DFT results

## Ir2GeSi (space group P21)
DFT-PBE results
remark: doubtful
density of states within about 0.2 eV of the Fermi level: 0.121 states/eV per atom